First-principles data

Within DFT-r2SCAN, cubic TiMn4Sn [F-43m, #216] is found to have an electrons per atom (filled shells, Ti 3d) of 3.0, a band centre from the Fermi level (filled shells, Ti 3d) of -1.72 eV, an electrons per atom (filled shells, Mn 3d) of 5.8, a band centre from the Fermi level (filled shells, Mn 3d) of -2.44 eV, an electrons per atom (filled shells, Sn 5s) of 1.4 and a band centre from the Fermi level (filled shells, Sn 5s) of -8.71 eV.
orthorhombic LuCrB4 [Pbam, #55] was studied in DFT-r2SCAN, where its electrons per atom (filled shells, Lu 5d) equals 2.1, its band centre from the Fermi level (filled shells, Lu 5d) equals -4.39 eV, its electrons per atom (filled shells, Lu 4f) equals 14, its band centre from the Fermi level (filled shells, Lu 4f) equals -4.37 eV, its electrons per atom (filled shells, Cr 3d) equals 5.0 and its band centre from the Fermi level (filled shells, Cr 3d) equals -2.70 eV.